At the hybrid DFT (HSE06) level, orthorhombic vanadium dioxide (VO2) [Imma] shows a net μ_spin per cell of 8 μB and a largest atomic spin magnetic moment of 0.897 μB. According to DFT (r2SCAN), an Au atom occupying an Ag lattice site (Au_Ag) (next to 10 Ag and 2 Pd) in trigonal Pd2Ag7 [P-31m] (substituted fraction x = 1/21) (remark: doubtful) has a D(E) averaged from about 0.4 eV below to about 0.4 eV above E_F of 0.332 states/eV per atom. At the BEEF-vdW level, a neutral Cu vacancy in CaMg6Cu6 [P6/mmm] (39-atom cell) shows a D(E) averaged from about 0.4 eV below to about 0.4 eV above E_F of 0.408 states/eV per atom. According to evGW@r2SCAN, orthorhombic MnAlF5 [Cmcm] has a calculated max. energy gap near E_F of 9.246 eV and a calculated E_LUMO − E_HOMO of 9.246 eV. At the r2SCAN+rVV10 level, Cd substituting for Al in Mg3Ag4Al [R-3m] (1 in 4) shows a substitutional energy of 0.05 eV. At the hybrid DFT (HSE06) level, the (100) surface of Fe2Pd6Cu [Fmmm] (7.8 Å film) shows a calculated electronic band gap of 0.00 eV. At the r2SCAN+rVV10 level, an In atom occupying a Sn lattice site (In_Sn) in rhombohedral Pb4SnSeTe4 [R-3m] (substituted fraction x = 1/4) shows a substitutional energy of 0.06 eV. According to r2SCAN+rVV10, an As atom occupying a S lattice site (As_S) in monoclinic ordered Na0.5Li0.5HS [C2] (substituted fraction x = 1/8) has a substitutional energy of 2.88 eV.